ordered In₀.₅Al₀.₅P [P4̄m2], Pt-on-In substitution | DFT-HSE06 (remark: spin-orbit coupling matters here, and is left out; less sure for a partly filled d or f shell) | trap level Et − Ev (1+/0) 0.46 eV | donor ionization energy (1+/0) 1.80 eV | acceptor ionization energy (0/1−) 1.06 eV | trap depth Ec − Et (0/1−) 1.21 eV | trap level Et − Ev (1−/2−) 1.66 eV | trap depth Ec − Et (1−/2−) 0.61 eV
cubic La2O3 [Ia-3], Sn on La's site, on the 8a site with 6 O neighbours at a mean 2.45 Å | DD-RSH-CAM (remark: r2SCAN misplaces the host's 4f levels; the host's gap may be too wide; this method missed its lab check) | trap level Et − Ev (1+/1−) 4.17 eV | trap depth Ec − Et (1+/1−) 2.05 eV | trap level Et − Ev (1−/3−) 5.53 eV | trap depth Ec − Et (1−/3−) 0.68 eV
c-BAs, Cu-on-B substitution, total magnetization (μB): 1 for q = -1, 0 for q = -2 | DFT-HSE06 | trap level Et − Ev (1−/2−) 0.99 eV | trap depth Ec − Et (1−/2−) 0.83 eV
MgZn3Se4 [P-43m], P on Mg's site, an ordered alloy | DFT-HSE06 (remark: the host's gap may be too narrow) | trap level Et − Ev (1+/0) 1.76 eV | donor ionization energy (1+/0) 0.88 eV | acceptor ionization energy (0/1−) 2.15 eV | trap depth Ec − Et (0/1−) 0.49 eV